DFT results

crystal, space group, case, functional, remark, formation energy [eV]
PtSTe, P-3m1, "neutral S-on-Te antisite defect, relative to the pure elements, supercell of 24 atoms", r2SCAN+D3(BJ), -, -0.2
NiCuAl, P3m1, "neutral missing Ni atom, relative to the pure elements, supercell of 27 atoms", DFT (PBE), -, 1.4
WMoGe2Si2, Cmmm, "neutral missing Ge atom, relative to the pure elements, supercell of 36 atoms", r2SCAN meta-GGA, -, 1.6
LiAuAsCl, Pmmn, "neutral missing As atom, relative to the pure elements, supercell of 32 atoms", DFT (PBEsol), doubtful, 1.0
Ti2TaNbSi8, Cm, "neutral missing Si atom (site 3 of 6), relative to the pure elements, supercell of 24 atoms", vdW-DF2, doubtful: it includes the strain energy of another functional's geometry, -0.9
NbO, Pm-3m, "neutral O vacancy, 24-atom cell, O-rich", SevenNet-0 (machine-learned potential), -, 6.0
ordered Sb2Se1.5Te1.5, Pm, "neutral missing Te atom (site 1 of 6), relative to the pure elements, supercell of 40 atoms", DFT-LDA, doubtful: it includes the strain energy of another functional's geometry, 1.3
ordered In0.125Ga0.875As, P1, "neutral missing Ga atom (site 3 of 7), relative to the pure elements, supercell of 32 atoms", MACE-MPA-0 (machine-learned potential), -, 2.5
Ge7SeTe6, R3, "neutral Ge-on-Te antisite (site 2 of 2), 28-atom cell, from the pure elements", r2SCAN+rVV10, doubtful: it includes the strain energy of another functional's geometry, 1.6
O3-NaCrO2, R-3m, "neutral missing Na atom, relative to the pure elements, supercell of 28 atoms", r2SCAN meta-GGA, not the ground state; doubtful, 2.6
PtCoO2 delafossite, -, "neutral missing Pt atom, relative to the pure elements, supercell of 28 atoms", DFT (PBE), -, 1.6
GaAlO3, R32, "neutral Ga-on-Al antisite defect, relative to the pure elements, supercell of 40 atoms", DFT (PBE), -, 3.0
MoW2N3, R32, "neutral missing N atom, relative to the pure elements, supercell of 24 atoms", revTPSS, doubtful: it includes the strain energy of another functional's geometry, 0.0
In3GaO6, R3, "neutral In interstitial, 40-atom cell, from the pure elements", AM05, doubtful: it includes the strain energy of another functional's geometry, 4.5
K2Hg2BiSb, P-6m2, "neutral Bi-on-Sb antisite defect, relative to the pure elements, supercell of 24 atoms", PBE+D4, doubtful: it includes the strain energy of another functional's geometry, 0.3
GeSi2N4, I-42d, "neutral Li at an interstitial site, relative to the pure elements, supercell of 28 atoms", SevenNet-0 (machine-learned potential), -, 1.4
ordered Ga0.5Al1.5O3, Cm, "neutral missing O atom (site 1 of 6), relative to the pure elements, supercell of 30 atoms", DFT (PBE), -, 4.7
Ga4PAsSb2, P1, "neutral missing Sb atom (site 2 of 2), relative to the pure elements, supercell of 32 atoms", WC, doubtful: it includes the strain energy of another functional's geometry, 1.8
Y2SSe2, P-6m2, "neutral Se-on-S antisite defect, biaxially strained by -1% in the (0001) plane (ordered-cell indices), supercell of 35 atoms, chemical potentials of the pure elements", MACE-MPA-0 (machine-learned potential), -, 0.9
Al2AsSb, P3m1, "neutral Al-on-As antisite, 36-atom cell, from the pure elements", DFT (PBEsol), -, 3.1
Na4MnN2S, P4/mmm, "neutral S-on-N antisite defect, relative to the pure elements, supercell of 32 atoms", DFT-LDA, doubtful: it includes the strain energy of another functional's geometry, -0.7
PdAuAg6, P4/mmm, "neutral Pd-on-Au antisite defect, relative to the pure elements, supercell of 32 atoms", WC, doubtful: it includes the strain energy of another functional's geometry, 0.0
ordered CdSe0.2Te0.8, Cm, "neutral missing Cd atom (site 3 of 5), relative to the pure elements, supercell of 30 atoms", r2SCAN meta-GGA, -, 3.3
MoO3, Pm-3m, "neutral Cu interstitial, 32-atom cell, O-rich", DFT-LDA, -, 0.0